Calculated properties

With DFT-PBEsol, we obtain for a (100)-oriented surface of ordered In₀.₆Al₀.₄As₀.₂Sb₀.₈ [C2] (19.8 Å thick layer) an E_surf of 0.65 J/m2.
Calculations on a (11-20)-oriented surface of ordered Mg₀.₅Hg₀.₅S [R-3m] (3.9 Å thick layer) with DFT-PBEsol yield an E_surf of 0.20 J/m2.
Calculations on a (110)-oriented surface of Tl₄ZrTe₄ [C2/m] (4.0 Å thick layer) with r2SCAN+rVV10 (remark: doubtful: it includes the strain energy of another functional's geometry) yield an E_surf of 0.47 J/m2.
With MACE-MPA-0 (machine-learned potential), we obtain for the (100) surface of Ba2OHI [C2/m] (6.1 Å film) an E_surf of 0.34 J/m2.
Calculations on a (100)-oriented surface of Hf₂Co₂Zn [Immm] (8.0 Å thick layer) with DFT-PBEsol yield an E_surf of 2.22 J/m2.
Calculations on the (100) surface of U2Ru2Sn [P4/mbm] (7.5 Å film) with r2SCAN+SOC (remark: doubtful: it includes the strain energy of another functional's geometry) yield an E_surf of 1.74 J/m2.
Calculations on the (11-20) surface of KVSe2 [P63/mmc] (8.7 Å film) with DFT-PBEsol (remark: doubtful: the cells may differ in a second way, such as a distortion that only some of them made, so their differences needn't come from the stated change) yield an E_surf of 0.64 J/m2.
With DFT-PBEsol, we obtain for the (110) surface of ScPt5Zn4 [P4/mmm] (6.1 Å film) an E_surf of 1.70 J/m2.
With r2SCAN+D4, we obtain for a (100)-oriented surface of NaO [Immm] (12.5 Å thick layer) (remark: doubtful: it includes the strain energy of another functional's geometry) an E_surf of 0.77 J/m2.
With DFT-r2SCAN, we obtain for a (001)-oriented surface of ZrSi₂O₆ [C2/c] (10.2 Å thick layer) an E_surf of 1.59 J/m2.
Calculations on a (001)-oriented surface of HfNb₂Sb [Cmcm] (5.3 Å thick layer) with PET-MAD-S 1.6 (machine-learned potential) yield an E_surf of 1.94 J/m2.
With DFT-r2SCAN, we obtain for a (11-20)-oriented surface of ordered In₀.₂₅Al₀.₇₅Sb [R3m] (6.6 Å thick layer) an E_surf of 0.61 J/m2.
With PET-OMat-S (machine-learned potential), we obtain for the (110) surface of SrCa3Ge2 [Pmc21] (4.3 Å film) an E_surf of 0.63 J/m2.
Calculations on a (11-20)-oriented surface of FrOsF₆ [R-3] (12.1 Å thick layer) with r2SCAN+D3(BJ)-ATM (remark: doubtful: it includes the strain energy of another functional's geometry) yield an E_surf of 0.15 J/m2.
With DFT-r2SCAN, we obtain for a (110)-oriented surface of La₂AlSi [P2₁/m] (10.0 Å thick layer) an E_surf of 1.11 J/m2.
Calculations on a (110)-oriented surface of YCuSi₃ [P2/m] (8.4 Å thick layer) with HSEsol (remark: doubtful: it includes the strain energy of another functional's geometry) yield an E_surf of 1.12 J/m2.
Calculations on a (110)-oriented surface of AgInSn₂ [P4/mmm] (9.3 Å thick layer) with optB88-vdW (remark: doubtful: it includes the strain energy of another functional's geometry) yield an E_surf of 0.41 J/m2.
Calculations on a (10-11)-oriented surface of μ-phase Ta₆Ni₇ (4.1 Å thick layer) with DFT-PBEsol yield an E_surf of 3.03 J/m2.
Calculations on a (10-10)-oriented surface of Mg₄Pd₂Ag₃ [P-3m1] (7.8 Å thick layer) with r2SCAN+D3(BJ)-ATM yield an E_surf of 1.39 J/m2.
Calculations on a (100)-oriented surface of Ru₅Ir₄ [I4/mmm] (12.1 Å thick layer) with DFT-PBEsol yield an E_surf of 3.45 J/m2.
Calculations on a (311)-oriented surface of L12 Ni₃Fe [Pm-3m] (4.2 Å thick layer) with optPBE-vdW (remark: doubtful: it includes the strain energy of another functional's geometry) yield an E_surf of 2.45 J/m2.
Calculations on a (110)-oriented surface of Pd₅Cu₄ [I4/mmm] (5.7 Å thick layer) with DFT-PBEsol yield an E_surf of 1.83 J/m2.
With DFT-r2SCAN, we obtain for a (001)-oriented surface of Np₂Se₅ [P4₂/nmc] (5.2 Å thick layer) (remark: doubtful: it includes the strain energy of another functional's geometry) an E_surf of 0.25 J/m2.
With MACE-MPA-0 (machine-learned potential), we obtain for a (100)-oriented surface of SrMnIrP₂ [I-4m2] (3.9 Å thick layer) an E_surf of 1.07 J/m2.
Calculations on a (001)-oriented surface of PtAu₈ [I4/mmm] (6.1 Å thick layer) with EAM (force field) yield an E_surf of 1.08 J/m2.
Calculations on a (100)-oriented surface of Ca₂MgNi₂ [Immm] (8.3 Å thick layer) with DFT-PBEsol yield an E_surf of 1.01 J/m2.
Calculations on a (11-20)-oriented surface of VPdS₂ [P-6m2] (4.6 Å thick layer) with r2SCAN+SOC (remark: doubtful: it includes the strain energy of another functional's geometry) yield an E_surf of 1.10 J/m2.
With DFT-PBEsol, we obtain for a (0001)-oriented surface of Li₂ZnSi [P6₃/mmc] (4.1 Å thick layer) an E_surf of 0.46 J/m2.
Calculations on a (010)-oriented surface of TiCo [Pnma] (6.1 Å thick layer) with DFT-HSE06 (remark: doubtful: it includes the strain energy of another functional's geometry) yield an E_surf of 2.59 J/m2.
Calculations on the (100) surface of CaCu2P2 [P4/nmm] (6.0 Å film) with MACE-MPA-0 (machine-learned potential) yield an E_surf of 0.76 J/m2.
With PET-OMat-S (machine-learned potential), we obtain for a (101)-oriented surface of Au₂SiTe₄ [I-42m] (10.4 Å thick layer) an E_surf of 0.15 J/m2.
Calculations on a (10-10)-oriented surface of Ti₃IrCo₂ [P-3m1] (11.0 Å thick layer) with DFT-PBEsol yield an E_surf of 2.34 J/m2.